We ran PBEsol on cotunnite-type calcium hydride (space group #62) and found that its theoretical minimum direct energy gap is 3.569 eV.

We ran PBE on orthorhombic AlSc₄Y₂N₇ (space group #44) and found that its cell volume per atom is 12 Å³/atom.

When orthorhombic Si₂CGe (space group #26) is calculated with r2SCAN, the N(E) within ~0.4 eV of E_F is 0.070 states/eV per atom.

When a (010)-oriented orthorhombic Mo₂W₃ surface (space group #69) (thickness t = 8.9 Å) is calculated with optB88-vdW (remark: doubtful), the N(E) within ~0.2 eV of E_F is 0.860 states/eV per atom.

When a (100)-oriented orthorhombic ZrGe₂SiO₈ surface (space group #65) (thickness t = 9.3 Å) is calculated with HSE06@PBE, the ionization potential is 8.1 eV.

We ran MEAM (force field) on a (110)-oriented tetragonal NiCoFe surface (space group #107) (thickness t = 3.5 Å) and found that its surface formation energy is 2.0 J/m2.

When BaSrBi (space group Imm2) is calculated with PBEsol, the E_f is -0.8 eV atom⁻¹.

We ran PBE on the Au_Ag defect (site 1 of 3) in trigonal Ag₃Li₃Cl₅Br (space group #156) (1 out of 9) and found that its theoretical largest gap near E_F is 1.090 eV and its theoretical energy of the lowest unoccupied state relative to the highest occupied state is 1.090 eV.